DFT results

Formula, Symmetry, System, Theory, Remark, Result
RuSi, #221, "Re diffusing by the vacancy mechanism, substitutional on the Ru site, paired with V_Ru", RPBE on r2SCAN geometries, not checked against measurements; activation energies built on it missed their lab check, migration barrier (in all three dimensions) 4.01 eV; top of the highest hop in which the guest moves (above the lowest guest-vacancy pair) 4.01 eV
"amorphous mixed oxide of indium, gallium and zinc in the atomic proportions 1:3:2", -, "O atom (neighbours Ga at 1.83 Å (which has 4 O), Zn at 1.97 Å (4 O), In at 2.20 Å (6 O)), pristine, quenched model 8, 1 eV broadening, energies calibrated against the measured ZnO peak", r2SCAN with a full core hole, not checked against measurements; a learned potential made the glass, peak cross-section of the O K-edge absorption (1st of 3 peaks) 1.04 Mb; peak cross-section of the O K-edge absorption (2nd of 3 peaks) 0.79 Mb; peak cross-section of the O K-edge absorption (3rd of 3 peaks) 0.48 Mb
an extra Au atom in amorphous Ru50Ti50, -, "relaxed from the largest voids, mean over sites", RPBE on r2SCAN geometries, not checked against measurements; a learned potential made the glass, solution energy (against bulk Au) 0.06 eV
Pt-doped Σ9 (221)[1-10] symmetric tilt grain boundary in bcc Mo, -, one solute per 0.89 nm² of boundary area, r2SCAN meta-GGA, not checked against measurements, free-surface segregation energy from a substitutional site in bulk Mo (negative if bound) (solute at its most stable site on either fracture surface) -1.71 eV
"O2 adsorbed on fluorinated bixbyite Y2O3(111), with 9.3 F per nm²", -, "coverage 0.52 per nm², intact", r2SCAN+rVV10, not checked against measurements; one of several forms of this termination, adsorption energy (negative if bound) -0.20 eV
"Cr adatom on free-standing single-layer 1H-MoS2 under 6% biaxial tensile strain, with one S vacancy in the top face and one in the bottom face as close as possible", -, at the first-order saddle point of the penetration path, r2SCAN+rVV10, -, distance from the sheet's mid-plane 0.00 Å; Bader charge of Cr 0.32 e; Hirshfeld moment of Cr 3.45 μB; net spin moment 0.0 μB; shortest Cr-Mo distance 2.47 Å; deformation energy of the sheet 0.68 eV
(0001)-oriented β-Si3N4 covered by NH2 and NH species at respective areal densities of 6.0 and 6.0 per nm², -, "etch step (*N)2(*NH)Si(CF3) + HF(g) + H2O(g) → (*N)2SiF(CF3) + *NH2 + H2O(g) (HF breaking the Si-N back bond (to *NH), with H2O as the proton's relay), 1.50 nm² supercell", RPBE//r2SCAN+rVV10, r2SCAN+rVV10 missed its lab check on barriers; a lower path may exist; a proton is already shared or passed in the adsorbed state; the path runs on past a lower adduct, "activation barrier (from the adsorbed state) 2.45 eV; overall barrier (largest rise from any state to a later one, desorption included) 2.45 eV"
non-passivated (11-20) surface of 4H-SiC, -, "Cl atom (bonded to Si of the surface) of reacted SiCl4 (split into Cl3Si (on C and Si) and Cl (on Si)), θ = 0.93 nm⁻²", r2SCAN+rVV10, other products may be lower, bond length Cl-Si (to the surface) 2.07 Å; height above the adsorbate-free surface's top heavy atom 1.8 Å
Ruddlesden-Popper Sr5Zr4O13, -, "stress-free, space group Cmc21, the ideal Ruddlesden-Popper cell's axes a ≤ b", PBEsol on r2SCAN+rVV10 geometries, this method missed its lab check, optical permittivity along a 4.51; optical permittivity along b 4.51; optical permittivity along c 4.47
2×2 In adatom structure of clean InN(0001), -, "reaction B(C2H5)3(g) → B(C2H5)2* + C2H5* (dissociative adsorption; B(C2H5)2 goes to the In adatom and C2H5 to the In rest atom) at an adatom and the nearest rest atom (bare In and bare In), surface cell area 1.30 nm²", HSE06-D3(BJ)//r2SCAN+rVV10, not checked against measurements, reaction energy (from the separated reactants to the product) -0.17 eV
amorphous In-Zn oxide (In:Zn = 1:3), -, "In atom (with a share of the trapped electrons; neighbours O at 2.19, 2.27, 2.28 and 2.29 Å; nearest metal Zn at 2.55 Å; 2.57 Å from the defect) at interstitial H (charge -1; as a hydroxyl; nearest metals In at 2.6 Å, Zn at 2.7 Å, In at 2.7 Å, Zn at 2.9 Å and Zn at 2.9 Å)", r2SCAN meta-GGA, "such values missed their lab check, which had only other elements; a learned potential made the glass; it may ionize in a larger cell; metals trap two of the electrons, and in HSE06 such forms are almost never as stable as charge +1; includes a lasting rearrangement of the glass", quadrupole coupling C_Q of ¹¹⁵In -299 MHz; field-gradient asymmetry η 0.46
antipolar Pbca-ZrO2 with 6.25% of the host cations replaced by barium and 3.12% of the oxygen sites left vacant to compensate, -, "polar-phase (001) in-plane lattice, ε∥ = +2%, this phase in its lowest-energy epitaxial orientation, single quasirandom Zr30Ba2O62 supercell", r2SCAN+rVV10, not checked against measurements, energy relative to the polar Pca21 film -36.3 meV per formula unit
rhombohedral LaAlO3, -, "complex formed by a F-for-O substitution and a vacancy on the La sublattice (F_O–V_La), ground-state configuration in each charge state", DD-r2SCAN, "rough, as the host's stress is far from linear; not checked against measurements", pressure coefficient of the transition level's height above the valence band (0/-1) -4 meV/GPa; pressure coefficient of the transition level's depth below the conduction band (0/-1) -5 meV/GPa
isolated Ti adatom on Ir(111) under 3% biaxial tensile strain, -, -, RPBE, the same calculation in r2SCAN+rVV10 missed its lab check on metal adatoms, adsorption energy from the free atom (negative if bound) -6.426 eV
monoclinic Ga2O3, -, "Pd-for-Ga substitution (Pd_Ga), at the Ga site with 6 O neighbors (average distance 2.00 Å), spin moment 0 μB in the +1 charge state and 1 μB in the 0 charge state", HISS, "such barriers missed their lab check, and real ones can be far lower", Marcus capture barrier (electron capture at charge +1) 0.29 eV
bare Co(0001) substrate, -, "ordered monolayer of the phosphonic acid C11H26NO3P (R-PO(OH)2 → RPO3H* + ½ H2, R = 11-aminoundecyl), 3.17 molecules/nm², 1 per cell", BEEF-vdW on rev-vdW-DF2 geometries, not checked against measurements; uncertain by about 0.2 μB, change in the ferromagnetic slab's spin moment on coating 0.1 μB per molecule
baddeleyite (ZrO2), -, "complex formed by a Ga-for-Zr substitution and a Si-for-Zr substitution (Ga_Zr–Si_Zr), charge -1, C1 symmetry, local vibrational mode: the 3rd highest of 3", r2SCAN meta-GGA, may lie within the host's longitudinal optical band, "share of the mode's kinetic energy (on the defect's Si) 0.26; share of the mode's kinetic energy (on an O 1.65 Å from the defect's Si) 0.23; share of the mode's kinetic energy (on an O 1.66 Å from the defect's Si, the higher in share of 2 such) 0.21; share of the mode's kinetic energy (on an O 1.66 Å from the defect's Si, the lower in share of 2 such) 0.20; share of the mode's kinetic energy (on an O 1.67 Å from the defect's Si) 0.03"
a-In-Ga-O (cation ratio In:Ga = 1:1), -, metal with a share of the trapped electrons at an O vacancy holding one H (charge -1; with two electrons trapped on metals), LAK ΔSCF on r2SCAN geometries, "not checked against measurements; a learned potential made the glass; without the cell's charged background, about 0.2 eV higher per unit of positive charge; some sites may ionize in a larger cell; some sites aren't minima in HSE06; some sites include a lasting rearrangement of the glass; most sites are probably less stable than at charge +1", "core-level In 3d binding-energy shift (relative to its element's mean in the defect-free film, lowest of 36 sites where that is In) -1.10 eV; core-level In 3d binding-energy shift (relative to its element's mean in the defect-free film, highest of 36 sites where that is In) 0.19 eV; core-level In 3d binding-energy shift (relative to its element's mean in the defect-free film, mean over the 3 sites where it's bonded to 2 O) -0.66 eV; core-level In 3d binding-energy shift (relative to its element's mean in the defect-free film, mean over the 9 sites where it's bonded to 3 O) -0.30 eV; core-level In 3d binding-energy shift (relative to its element's mean in the defect-free film, mean over the 13 sites where it's bonded to 4 O) -0.54 eV; core-level In 3d binding-energy shift (relative to its element's mean in the defect-free film, mean over the 8 sites where it's bonded to 5 O) -0.52 eV"
adsorbate-free Ti(0001), -, "C atom (in C5H7O; bonded to H and 2 C, and to Ti of the surface) of reacted acetylacetone (enol) (split into C5H7O (on Ti), O (on Ti) and H (on Ti)), θ = 0.84 nm⁻²", RPBE ΔSCF on r2SCAN+rVV10 geometries, "its lab check passed, but had no case like this; other products may be lower", "core-level C 1s binding energy (from the Fermi level, calibrated to one measured line) 283.94 eV"
Ba/Mo co-doped tetragonal ZrO2 (P42/nmc) with 3.12% Ba and 3.12% Mo on the cation sites, -, "zero external stress, random alloy modelled by one Zr30BaMoO64 SQS", HSE06 hybrid DFT, not checked against measurements, theoretical band gap (counting any defect levels) 3.9 eV
dissociation of adsorbed PF3 into PF2* and F* on Al-terminated Ni2Al3(10-11), -, -, r2SCAN+rVV10//rev-vdW-DF2, "the same calculation in rev-vdW-DF2 missed its lab check; no saddle, as the path falls straight to the products; further bonds break past the saddle; the top lies below the separated reactants or products", energy of the proposed path's top relative to the gas-phase reactant -1.95 eV
reaction Ti(N(CH3)2)2Cl2* → Ti(CH3NCH2)(N(CH3)2)Cl2* + H* on Si-terminated C54-TiSi2(111) precovered with 13.9 H per nm², -, 1.36 nm² surface supercell, harmonic transition-state theory on r2SCAN+rVV10//rev-vdW-DF2, "the same calculation in rev-vdW-DF2 missed its lab check on clean surfaces' barriers; the surface itself rearranges; may include a further rebuilding of the surface; may be too fast, as any rise to the separated fragments isn't counted", "log10 of the forward rate constant in s⁻¹ (200 °C) -1.5; log10 of the forward rate constant in s⁻¹ (300 °C) 1.0; log10 of the forward rate constant in s⁻¹ (400 °C) 2.7; log10 of the reaction probability per collision from the gas (300 °C, if the layer doesn't block it) -11.4"
"amorphous mixed oxide of indium, gallium and zinc in the atomic proportions 5:1:3", -, "12 O atoms (those within 4 Å of the defect) at an O vacancy holding one H (charge +1; as H on metal; the missing O was bonded to 4 In; nearest metals In at 2.0 Å, In at 2.0 Å, In at 2.3 Å, In at 3.6 Å and In at 3.6 Å)", r2SCAN meta-GGA, "not checked against measurements; a learned potential made the glass; without the cell's charged background, about 0.2 eV higher per unit of positive charge", mean initial-state O 1s binding-energy shift (relative to the same atoms without the defect) 0.06 eV
one Si atom on free-standing pristine monolayer 1H-WS2, -, where it lands, rev-vdW-DF2 on r2SCAN+rVV10 geometries, -, net spin moment 2 μB
CoCl2 (10-14) with one CoCl2 unit added, -, "reaction Co* + Cl* + HNMe2(g) → Co(NMe2)* + HCl(g) at the added Co atom (originally bonded to 4 Cl), surface unit cell of 1.49 nm²", HSE06-D3(BJ)//r2SCAN+rVV10, not checked against measurements, reaction energy of the ligand's uptake 0.49 eV
TaN, #189, "Os-for-Ta substitution (Os_Ta), lowest-energy inequivalent site, rich limits bounded by the elemental phases or spontaneous vacancy formation, competing compounds not considered", PBEsol on r2SCAN geometries, not checked against measurements; may not be converged with the cell's size, "solution energy (Ta-rich, Os from bulk Os) 4.05 eV; solution energy (N-rich, Os from bulk Os) 1.36 eV"
Mg/Nb co-doped tetragonal ZrO2 (P42/nmc) with 6.25% Mg and 12.5% Nb on the cation sites, -, "zero external stress, random alloy modelled by one Zr26Nb4Mg2O64 SQS", r2SCAN+rVV10, not checked against measurements, mean optical permittivity 5.16
IrO2, #136, "interstitial Cl diffusion, Cl on the O site with that atom kicked out in the ground state, at the highest saddle point for 3D diffusion, where Cl has 3 Ir and 6 O neighbors and host O is off-lattice", r2SCAN meta-GGA, -, shortest Cl-Ir distance 2.19 Å; shortest Cl-O distance 2.58 Å; distance of Cl from the nearest ideal O site (a vacated one) 0.42 Å
1T-HfS2, #164, Ag-for-Hf substitution (Ag_Hf), HSE06 hybrid DFT, -, highest stable charge 0.00 e
Ti substituting for Si at the (103)[010] symmetric tilt grain boundary in C11b MoSi2, -, one solute atom per 0.99 nm², RPBE, not checked against measurements, Rice-Wang change in the work of separation per solute atom (negative if embrittling) (solute at its most stable site on either fracture surface) 0.13 eV
Si3Ge (P-4m2) with Bi on 1.04% of the Si sites (3.8×10²⁰ cm⁻³), -, "ordered alloy, periodic array of neutral dopants, site beside 2 Si and 2 Ge, at the undoped r2SCAN lattice, site symmetry mm2, no spin-orbit coupling", LAK on r2SCAN geometries, "not checked against measurements; another form is close in energy, and other methods may prefer it; the sampled k-points may miss some valleys", Fermi level above the conduction band edge (undoped host with as many electrons in jellium) 0.266 eV
hexagonal La2O3, -, "N-for-O substitution (N_O), spin-polarized, total moment 1 μB at charge state +4 and 2 μB at charge state +3, not the lowest-energy structure but a metastable one at charge state +4", DD-r2SCAN + one-dimensional multiphonon theory with HSE06 coupling, "may be a broken-symmetry spin state; one charge is never the lowest (negative U); the host also self-traps holes; other routes probably dominate; the repulsion is overstated; such values missed their lab check badly, and real capture can be far faster", direct multiphonon capture cross-section at 300 K (hole capture at charge +3) 1.8e-21 cm²